rev-vdW-DF2 gives a nanosheet of barium tetrafluorostannate in P4/nmm (2 layers) a mean distance to the nearest neighbour of 2.345 Å, a height between the outermost atoms of 19.33 Å and a mean spacing of the layers of 11.01 Å.

DFT-LDA predicts that TiSnSe4 in C2/m (remark: doubtful: it includes the strain energy of another functional's geometry) has a formation energy of -0.67 eV per atom.

r2SCAN meta-GGA gives O-site F in α-PbO2-type tin dioxide (3.12% F) a lattice constant a of 4.754 Å, a lattice constant b of 5.771 Å, a lattice constant c of 5.268 Å, a mean distance from the doped site to its 3 nearest neighbours of 2.228 Å and a change in volume per atom of 1.534 %.

r2SCAN+D4 gives the (11-20) surface of CdHgSe2 in P3m1 (6.6 Å film) a calculated band gap of 1.63 eV.